Computed values

At the HSE06+D3(BJ) level, Sc$_{2}$GeO$_{4}$ (space group R$\bar{3}$m, rhombohedral) shows a calculated band gap of 0.00 eV.
At the HSE level, LaCaSi$_{4}$ (space group P6/mmm, hexagonal) (remark: doubtful: it includes the strain energy of another functional's geometry) shows a formation energy of -0.45 eV per atom.
According to r2SCAN+D3(BJ), H$_{3}$OCl (space group R3m, rhombohedral) has a highest zone-centre vibration of the computed cell of 3030 cm⁻¹.
At the r2SCAN+SOC level, hexagonal antiperovskite Ba$_{3}$NBi shows a formation energy of -1.03 eV per atom.
At the rev-vdW-DF2 level, Ti$_{4}$ZrN$_{4}$ (space group I4/m, tetragonal) shows a density of states within about 0.2 eV of the Fermi level of 0.485 states/eV per atom.
At the GGA-PBEsol level, cobalt phosphoselenide (space group Pmn2$_{1}$, orthorhombic) shows a bulk modulus of 157 GPa.
At the PET-MAD-S 1.6+D3(BJ) (machine-learned potential) level, ordered Cd$_{0.25}$Hg$_{0.75}$O (space group Pm, monoclinic) (+2% isotropic strain within the (010) plane) (remark: without LO-TO splitting) shows a highest zone-center phonon of 571 cm⁻¹.
According to GGA-PBEsol, ZnAlAsTe (space group R3m, rhombohedral) (remark: doubtful) has a mean electronic relative permittivity of 9.660, a mean lattice thermal conductivity at 300 K of 19.57 W/(m K), a lattice thermal conductivity across the c axis at 300 K of 20.94 W/(m K), a lattice thermal conductivity along the c axis at 300 K of 16.83 W/(m K), a mean lattice thermal conductivity at 300 K with a single isotope of each element of 20.16 W/(m K) and a long-wavelength refractive index (mean over directions) of 3.108.
At the DFT-LDA level, ordered SrBr$_{0.5}$Cl$_{1.5}$ (space group P$\bar{4}$m2, tetragonal) shows a volume of 27.4 Å³ per atom.
According to GGA-PBEsol, CsLaTi$_{2}$O$_{6}$ (space group C2/m, monoclinic) has a shear modulus (Hill average) of 39.84 GPa, a Young's modulus (Hill average) of 105.2 GPa, a Poisson's ratio (Hill average) of 0.321, a longitudinal speed of sound in a polycrystal of 5.804 km/s and a transverse speed of sound in a polycrystal of 2.982 km/s.
At the PBE0 level, CdHgZn2TeSe3 (space group Cm) shows a calculated band gap of 1.72 eV.
At the r2SCAN+SOC level, TaNb$_{5}$S$_{6}$ (space group P$\bar{3}$1m, trigonal) shows a density of states within about 0.4 eV of the Fermi level of 0.594 states/eV per atom.